AgCo3NbNi [R3m], +1.5% biaxial strain in the (0001) plane, other dimensions held
functional: r2SCAN meta-GGA
mean distance to the nearest neighbour: 2.514 Å
shortest distance from Ni to its first shell of neighbours: 2.419 Å
longest distance from Ni to its first shell of neighbours: 2.436 Å

Cs3FH2 [Immm]
functional: SevenNet-l3i5 (machine-learned potential)
lowest optical phonon at the zone centre (negative if imaginary): -40.39 cm⁻¹

NiRu2W [P4/mmm]
functional: DFT-LDA
density of states within about 0.2 eV of the Fermi level: 0.614 states/eV per atom
mean Fermi velocity: 4.467 10⁵ m/s

Ba3OS3SeSi [R3m]
functional: GGA-PBEsol
bulk modulus: 42 GPa